Calculated properties

We ran r²SCAN+rVV10 on interstitial N at the coincidence interface of Pnma NiSi(010) with two sheets of graphene (area per solute 1.13 nm², commensurate at 4:21 surface cells, twist angle of 12.6°, in-plane strains of 2.4% and 1% in the graphene) (remark: not checked against measurements; an idealized interface, with no sites tried inside the graphene) and found that its free-surface segregation energy from an interstitial site in bulk NiSi (negative if bound), solute on the NiSi fracture surface is -2.99 eV.